Simulation summary

| Crystal | Space group | Case | Functional | Remark | Electron effective mass [m₀] |
|---|---|---|---|---|---|
| Gd2S3-type O3Y2 | - | +1.6% biaxial strain in the (001) plane, other dimensions held | DFT (r2SCAN) | - | 0.74 |
| trigonal BeSe | P-3m1 | - | rev-vdW-DF2 | - | 0.49 |
| tetragonal ordered Sn0.75Si0.25O2 | I-42m | - | hybrid DFT (HSE06) | - | 0.24 |
| trigonal Na2Se2Sr | P-3m1 | +1% biaxial strain in the (11-20) plane | DFT (r2SCAN) | - | 0.25 |
| monoclinic C12H8AgN5O3 | C2 | at 1 GPa | r2SCAN+D3(BJ)-ATM | - | 2.20 |
| monoclinic AlGa2In3P6 | Pm | +4.5% shear strain between [010] and [100] | DFT (r2SCAN) | doubtful | 0.13 |
| monoclinic In2Se5 | Cc | -3% uniaxial strain along [100] | rev-vdW-DF2 | - | 0.23 |
| tetragonal ordered TiAuAl0.5In0.5 | P-4m2 | - | r2SCAN+rVV10 | doubtful | 0.70 |
| monoclinic Cl2OS | P2_1/m | - | PBEsol+D3 | doubtful | 3.06 |
| hexagonal As4N3NaO6 | P6/mmm | - | rev-vdW-DF2 | - | 0.40 |
| trigonal Pt3Si3Ti2Zr | P3m1 | +2% biaxial strain in the (0001) plane, other dimensions held | DFT (r2SCAN) | - | 0.54 |
| triclinic C10H8I2F2N2Pt | P-1 | at 0.5 GPa | HSE06+D3(BJ) | doubtful | 2.22 |
| rhombohedral Bi3PTe6 | R3m | - | r2SCAN+rVV10 | - | 0.16 |
| rhombohedral Cd6MgS7 | R3m | +1.5% biaxial strain in the (0001) plane | DFT (PBEsol) | - | 0.13 |
| tetragonal NbO4Rb3 | I-42m | - | hybrid DFT (HSE06) | - | 0.58 |
| tetragonal Mg2S4Sn | I-42m | - | GLLB-SC | - | 0.46 |